Calculated properties

* a-InGaO (In:Ga = 2:1), O atom (bonded to 1 In and 2 Ga at 1.86 to 2.17 Å), no defects, quench #8: HSE06 on r2SCAN geometries (remark: such values missed their lab check; a learned potential made the glass; the sign means little, as η is near 1) NQCC C_Q for ¹⁷O -5.04 MHz
* gaseous SF2Br, name: bromodifluorosulfur: binary-encounter-Bethe (BEB) theory on G0W0 levels//ωB97X-D3(BJ) (remark: this method missed its lab check) maximum total EI cross section 9.28 Å²
* gas-phase protolysis Mo((CH3)3CN)2(N(CH3)2)2 + HI → Mo((CH3)3CN)2(N(CH3)2)I + HN(CH3)2: ωB97M-V//ωB97X-D3(BJ) (remark: this method missed its lab check on transition metals' reaction enthalpies) heat of reaction ΔH at 298 K -85.2 kJ mol⁻¹, reaction free energy ΔG at 100 °C and 1 bar -92.0 kJ mol⁻¹, reaction free energy ΔG at 200 °C and 1 bar -94.0 kJ mol⁻¹, reaction free energy ΔG at 300 °C and 1 bar -96.0 kJ mol⁻¹, reaction free energy ΔG at 400 °C and 1 bar -97.8 kJ mol⁻¹
* initially bare cubic TaN(100), then modified (added F: 5.2 per nm²), recoil ejection of F from the surface, kick along the outward normal to the F atom, which has 1 F-Ta bond to the surface and is outermost, 0.77 nm² cell at 0 K, one trajectory after a recoil of 6.21 eV: r2SCAN molecular dynamics (remark: the fragment may still share charge with the slab where its flight was stopped) magnetization integrated over the atomic spheres of the F at 7.09 fs 0.00 μB, magnetization integrated over the atomic spheres of the F at 15.59 fs 0.00 μB, magnetization integrated over the atomic spheres of the F at 24.29 fs 0.02 μB, magnetization integrated over the atomic spheres of the F at 36.88 fs 0.35 μB, magnetization integrated over the atomic spheres of the F at 51.23 fs 0.44 μB